* monoclinic HfO₂ (space group P2₁/c, monoclinic), Br at the O position (Br_O), on the O site with 3 Hf neighbours at a mean 2.08 Å, net spin 1 μB at charge 0 and 0 μB at charge -1: DD-r2SCAN (remark: such values missed their lab check) lattice relaxation energy in charge state 0, starting from the relaxed structure of charge state -1 0.73 eV, S (q = 0, from the q = -1 geometry) 18, effective phonon energy at charge 0, 0/-1 configuration coordinate 30 meV, lattice relaxation energy in charge state -1, starting from the relaxed structure of charge state 0 0.59 eV, S (q = -1, from the q = 0 geometry) 14, effective phonon energy at charge -1, 0/-1 configuration coordinate 28 meV